Calculated properties

L1₁-ordered PtCu (uniaxial strain ∥ [0001]: +2%, transverse dimensions constant) was studied in MEAM (force field), where its E(ε) − E(0) equals 3.498 meV per atom and its σ (uniaxial, tension positive) equals 3.936 GPa.
TiMo7 (C2/m, #12) (uniaxial strain ∥ [001]: -3%) was studied in PET-OMAD-S (machine-learned potential), where its E(ε) − E(0) equals 8.770 meV per atom and its σ (uniaxial, tension positive) equals -6.600 GPa.
Within EAM (force field), NiPtAg6Cu8 (Pm, #6) (-2.4% isotropic strain within the (010) plane) is found to have an E(ε) − E(0) of 9.030 meV per atom and a mean in-plane stress σ_∥ (positive = tensile) of -4.243 GPa.
Within PBE, Y4Bi3Sb (Pm-3m, #221) (shear strain of +4.5% between the [110] and [001] directions) (remark: doubtful) is found to have an E(ε) − E(0) of 2.558 meV per atom.
Within EAM (force field), CoAl (P213) (+4.5% biaxial strain in the (111) plane) is found to have an E(ε) − E(0) of 36.18 meV per atom and a mean in-plane stress σ_∥ (positive = tensile) of 10.69 GPa.
Within MACE-MPA-0 (machine-learned potential), Hf2CN (R-3m, #166) (+1% biaxial strain parallel to (0001), zero out-of-plane strain) is found to have an E(ε) − E(0) of 5.020 meV per atom and a mean in-plane stress σ_∥ (positive = tensile) of 6.571 GPa.
Within LDA, CaCu2O2 (I41/amd, #141) (uniaxial strain ∥ [110]: +1.6%) is found to have an E(ε) − E(0) of 0.668 meV per atom and a σ (uniaxial, tension positive) of 1.100 GPa.
Within PBEsol, Cu4InGa3O8 (P-3m1, #164) (+2% isotropic strain within the (10-10) plane) is found to have an E(ε) − E(0) of 9.308 meV per atom and a mean in-plane stress σ_∥ (positive = tensile) of 6.500 GPa.
Within PBE+D3(BJ), GaBP2 (P3m1, #156) (-0.8% isotropic strain within the (0001) plane) is found to have an E(ε) − E(0) of 1.743 meV per atom, a mean in-plane stress σ_∥ (positive = tensile) of -2.031 GPa and a harmonic average of the effective mass of holes over crystal directions of 0.325 m_e.
AlBN2 (P3m1) (+1.2% uniaxial strain along [0001]) was studied in CHGNet 0.3.0 (machine-learned potential), where its E(ε) − E(0) equals 1.477 meV per atom and its σ (uniaxial, tension positive) equals 4.951 GPa.
Within LDA, rocksalt NaF (uniaxial strain ∥ [110]: -1%) is found to have an E(ε) − E(0) of 0.303 meV per atom and a σ (uniaxial, tension positive) of -0.847 GPa.
Within PBEsol, Sr2TiRuO6 (I4/m) (-1.6% biaxial strain in the (001) plane) is found to have an E(ε) − E(0) of 7.196 meV per atom and a mean in-plane stress σ_∥ (positive = tensile) of -5.755 GPa.
Within WC, GeSi4C5 (I-4m2, #119) (uniaxial strain ∥ [110]: -2.4%) (remark: doubtful: it includes the strain energy of another functional's geometry) is found to have an E(ε) − E(0) of 6.683 meV per atom.
Sr3MgPtO6 (R-3c, #167) (uniaxial strain ∥ [1-100]: -0.8%) was studied in PET-MAD-S 1.6 (machine-learned potential), where its E(ε) − E(0) equals 0.461 meV per atom and its σ (uniaxial, tension positive) equals -1.341 GPa.
Within SevenNet-0 (machine-learned potential), a sheet of CdCoBr4 (-1% biaxial strain in its plane) is found to have an E(ε) − E(0) of 1.144 meV per atom and a mean in-plane 2D stress (positive = tensile) of -0.417 N/m.
Within MACE-MPA-0 (machine-learned potential), Hf4CoCu (C2/m, #12) (uniaxial strain ∥ [010]: +1.5%) is found to have an E(ε) − E(0) of 1.911 meV per atom and a σ (uniaxial, tension positive) of 2.233 GPa.
Within Stillinger-Weber (force field), CdZn4S4Te (R3m, #160) (+1% isotropic strain within the (0001) plane) is found to have an E(ε) − E(0) of 2.658 meV per atom and a mean in-plane stress σ_∥ (positive = tensile) of 1.842 GPa.
Within GFN1-xTB (tight binding), Ga6Al2P7As (P3m1, #156) (+0.75% isotropic strain within the (0001) plane) is found to have an E(ε) − E(0) of 1.196 meV per atom and a mean in-plane stress σ_∥ (positive = tensile) of 1.124 GPa.
Within PET-OMAD-S (machine-learned potential), YMo4N5 (P4/mmm, #123) (uniaxial strain ∥ [001]: -1.5%) is found to have an E(ε) − E(0) of 1.911 meV per atom and a σ (uniaxial, tension positive) of -2.242 GPa.
La2ScAlO6 (I4/m) (+2% biaxial strain in the (001) plane) was studied in PBE, where its E(ε) − E(0) equals 8.366 meV per atom and its mean in-plane stress σ_∥ (positive = tensile) equals 5.248 GPa.
SnSi2CGe2 (Imm2, #44) (+1% isotropic strain within the (001) plane) was studied in PBEsol, where its E(ε) − E(0) equals 1.615 meV per atom and its mean in-plane stress σ_∥ (positive = tensile) equals 1.371 GPa.
AuCo2BiO4 (C2/m, #12) (-2% isotropic strain within the (001) plane) was studied in PBEsol (remark: doubtful), where its E(ε) − E(0) equals 9.081 meV per atom.
Cd2AsI (R-3m, #166) (+2% isotropic strain within the (10-10) plane) was studied in PET-OMat-S (machine-learned potential), where its E(ε) − E(0) equals 3.010 meV per atom and its mean in-plane stress σ_∥ (positive = tensile) equals 0.815 GPa.
Within PBEsol, LaAgO2 (R-3m, #166) (uniaxial strain ∥ [0001]: -1%) is found to have an E(ε) − E(0) of 0.923 meV per atom and a σ (uniaxial, tension positive) of -1.472 GPa.
rock-salt AgCl (Fm-3m) (+3% uniaxial strain along [001]) was studied in LDA, where its E(ε) − E(0) equals 2.631 meV per atom and its σ (uniaxial, tension positive) equals 1.561 GPa.
Within PET-OMat-S (machine-learned potential), HfZr2WF12 (R-3m, #166) (uniaxial strain ∥ [1-100]: +0.75%) is found to have an E(ε) − E(0) of 0.025 meV per atom and a σ (uniaxial, tension positive) of 0.310 GPa.
Sc2In (P63/mmc, #194) (-2.4% isotropic strain within the (10-10) plane) was studied in PET-OMAD-S (machine-learned potential), where its E(ε) − E(0) equals 9.866 meV per atom and its mean in-plane stress σ_∥ (positive = tensile) equals -3.144 GPa.
Within CHGNet 0.3.0 (machine-learned potential), In2GaAl2As5 (R3m, #160) (-3% biaxial strain parallel to (11-20), zero out-of-plane strain) is found to have an E(ε) − E(0) of 15.48 meV per atom and a mean in-plane stress σ_∥ (positive = tensile) of -3.489 GPa.
SnBi2Te4 (I-4m2, #119) (uniaxial strain ∥ [001]: +1%, transverse dimensions constant) was studied in rev-vdW-DF2, where its E(ε) − E(0) equals 0.970 meV per atom and its σ (uniaxial, tension positive) equals 0.808 GPa.
Within PBEsol, CaPd2As2 (I4/mmm, #139) (-3% isotropic strain within the (001) plane) (remark: doubtful) is found to have an E(ε) − E(0) of 12.67 meV per atom.
PbGe7 (Pmm2, #25) (shear strain of +1.5% between the [100] and [010] directions) was studied in PET-OMat-S (machine-learned potential), where its E(ε) − E(0) equals 0.439 meV per atom and its stress in shear equals 0.343 GPa.
ZrTi3O8 (C222, #21) (uniaxial strain ∥ [001]: -2.4%) was studied in rigid-ion Morse (force field), where its E(ε) − E(0) equals 4.935 meV per atom and its σ (uniaxial, tension positive) equals -5.369 GPa.